Calculated properties

formula, symmetry, system, method, remark, electron band mass [m0], experiment
GaAlSe3, Cmc21, +1% uniaxial strain along [001], r2SCAN+D3(BJ), -, 0.20, -
C10H6Ga2F4N4, C2/m, -, HISS, -, 2.98, -
CaSiN₂, I4̄2d, -, r2SCAN, -, 1.33, -
ordered W₀.₂₅Mo₀.₇₅S₁.₅Se₀.₅, Imm2, +1.8% [001]/[100] shear strain, r2SCAN+D3(BJ), -, 0.62, -
Mg2Zn3S2Te3, R3m, -, PBEsol, -, 0.17, -
C26H26Br2N2S3, P-1, -, HISS, -, 1.73, -
La2ScAlO6, C2/m, -, WC, -, 0.88, -
CsAs₄N₃O₆, P6/mmm, +3.6% [11̄00]/[112̄0] shear strain, GAM, -, 0.46, -
ordered Cd₀.₆Zn₀.₄Se₀.₆Te₀.₄, Cm, uniaxial strain ε = -2.25% along [100], vdW-DF-cx, -, 0.07, -
Ga₄B₃As₇, R3m, -, MS1, -, 0.17, -
KBiSTe, Cm, -, r2SCAN, -, 0.39, -
BaSiF₆, R3̄, -, HSE06, -, 0.53, -
C₄H₁₀Cl₂N₁₀Zn, C2/c, under an applied pressure of 16 GPa, rVV10, doubtful, 2.78, -
C10H14O4Pt, P-1, -0.5% biaxial strain in the (001) plane, rVV10, doubtful, 2.68, -
gamma-glycine (C2H5NO2), P31, at 1 GPa, HSE06+D3, -, 2.11, -
In₂Al₅As₄P₃, R3m, under an applied pressure of 1 GPa, r2SCAN, -, 0.35, -
KBaAs, P-62m, -, N12, -, 0.11, -
Bi₂SbGaS₆, R3m, under an applied pressure of 1.5 GPa, r2SCAN+D3(BJ), -, 0.28, -
hexagonal La₂O₃, -, +1.5% [11̄00]/[0001] shear strain, HSE06, -, 1.01, -
InGa2Al3P6, R3, -, PBEsol, -, 0.30, -
ordered TaPtAl₀.₅In₀.₅, P4̄m2, -, r2SCAN, -, 0.23, -
Kr, Fm-3m, at 6 GPa, rSCAN, -, 0.36, "Kr (solid, Fm-3m) at ambient pressure: electron mass = 0.5 m_e (from Wannier series of methyl iodide impurity, impurity absorption spectra)"
C₂₆H₁₀N₄S₄, P1̄, -, r2SCAN+D3(BJ), doubtful, 1.39, -
Ba₃Sr₂CaO₆, C2, -, r2SCAN, doubtful, 0.54, -
Cs2AgAuCl6, I4/mmm, "+2.4% uniaxial strain along [001], other dimensions held", rSCAN, -, 0.35, -
LiCd₂AlSe₄, I4̄, -, HSE06, -, 0.19, -
CaAs₄, P2₁/c, -, vdW-DF3-opt1, -, 0.48, -
BeZnTe2, Pm, Pm order with 58% unlike pairs, r2SCAN, -, 0.40, -
Zr₂SnSSe₅, P3m1, -, LDA, doubtful: the gap is so narrow that the bands may be inverted, 0.41, -
AgBC₄PN₃, R3m, uniaxial strain ε = -2.4% along [112̄0], r2SCAN+D3(BJ), doubtful, 3.44, -
Si₂CN₄, Aea2, -, r2SCAN, -, 0.99, -
RbCaClBr₂, Cmcm, -, PBEsol, doubtful, 0.75, -